MgO (100)/MgBe2N2 (0001) interface, coincidence cell 2; r²SCAN+rVV10 with HSE06 band edges; valence-band edge of the film above that of the substrate -2.49 eV; conduction-band edge of the film above that of the substrate -1.22 eV
Fm-3m LiF(100) on I-42d CuBS2(110); r²SCAN+rVV10 with HSE06 band edges; valence-band edge of the film above that of the substrate -3.17 eV; conduction-band edge of the film above that of the substrate 5.95 eV
RbBr (100)/HoN (100) interface; r²SCAN+rVV10 with HSE06 band edges (remark: 4f levels left out); valence-band edge of the film above that of the substrate -3.57 eV; conduction-band edge of the film above that of the substrate 0.965 eV
P4/nmm BiOI(001) on P21/c NdS2(100); r²SCAN+rVV10 with HSE06 band edges (remark: 4f levels left out); valence-band edge of the film above that of the substrate -1.54 eV; conduction-band edge of the film above that of the substrate -0.544 eV
MnTiO3 (01-12)/trigonal SiO2 (10-10) interface; r²SCAN+rVV10 with HSE06 band edges; valence-band edge of the film above that of the substrate 2.63 eV; conduction-band edge of the film above that of the substrate -1.87 eV
NaBr (100)/KAuO2 (010) interface; r²SCAN+rVV10 with HSE06 band edges; valence-band edge of the film above that of the substrate -2.66 eV; conduction-band edge of the film above that of the substrate -0.227 eV
rhombohedral Al2O3 (01-12)/InPO4 (010) interface; r²SCAN+rVV10 with HSE06 band edges; valence-band edge of the film above that of the substrate 2.00 eV; conduction-band edge of the film above that of the substrate 5.66 eV
NaCl (100)/MgGeP2 (110) interface; r²SCAN+rVV10 with HSE06 band edges; valence-band edge of the film above that of the substrate -2.98 eV; conduction-band edge of the film above that of the substrate 1.62 eV
monoclinic Ga2O3 (100)/SiC (110) (F-43m) interface; r²SCAN+rVV10 with HSE06 band edges; valence-band edge of the film above that of the substrate -2.54 eV; conduction-band edge of the film above that of the substrate -0.598 eV [measured: the interface of SiC with Ga2O3 (amorphous): valence band offset = 2.8 eV (SiC's edge is the higher, amorphous Ga2O3 with 6H-SiC, by PVD, XPS Kraut method), conduction band offset = 0.89 eV (SiC's edge is the higher, amorphous Ga2O3 with 6H-SiC, by PVD, XPS Kraut method)]
SmSF (001)/ScAlN2 (010) [wurtzite (10-10)] interface; r²SCAN+rVV10 with HSE06 band edges (remark: 4f levels left out); valence-band edge of the film above that of the substrate -0.496 eV; conduction-band edge of the film above that of the substrate -2.67 eV
CeO2 (111)/Ag2ZnSiS4 (010) interface; r²SCAN+rVV10 with HSE06 band edges; valence-band edge of the film above that of the substrate -1.63 eV; conduction-band edge of the film above that of the substrate -1.13 eV
I23 Bi12GeO20(110) on I-43d Bi4Ge3O12(110); r²SCAN+rVV10 with HSE06 band edges; valence-band edge of the film above that of the substrate 0.217 eV; conduction-band edge of the film above that of the substrate -0.994 eV
CaPdF6 (01-12)/InF3 (01-12) interface; r²SCAN+rVV10 with HSE06 band edges; valence-band edge of the film above that of the substrate 0.786 eV; conduction-band edge of the film above that of the substrate -1.22 eV
RbF (100)/ZnSe (100) interface; r²SCAN+rVV10 with HSE06 band edges; valence-band edge of the film above that of the substrate -4.13 eV; conduction-band edge of the film above that of the substrate 1.27 eV
LaOBr (001)/Ba2ZrO4 (001) interface; r²SCAN+rVV10 with HSE06 band edges; valence-band edge of the film above that of the substrate -2.69 eV; conduction-band edge of the film above that of the substrate -2.28 eV
LiCl (100)/AlInAs2 (001) [zincblende (100)] interface; r²SCAN+rVV10 with HSE06 band edges; valence-band edge of the film above that of the substrate -3.52 eV; conduction-band edge of the film above that of the substrate 2.97 eV